With HSE06, of the electrons alone, at long wavelengths, we obtain for BeAsP (P21, no. 4) a birefringence Δn of 0.230 and a refractive index of 2.850.

Calculations on Cs2Te2S (P21, no. 4) with r²SCAN, of the electrons alone, at long wavelengths yield a birefringence Δn of 0.713 and a refractive index of 2.375.

With r²SCAN, of the electrons alone, at long wavelengths, we obtain for the silver bismuth indium telluride Ag2BiInTe4 (I-42m, no. 121) a birefringence Δn of 0.100 and a refractive index of 3.221.

Calculations on the potassium mercury arsenide KHgAs (Cmcm, no. 63) with r²SCAN, of the electrons alone, at long wavelengths yield a birefringence Δn of 0.723 and a refractive index of 2.714.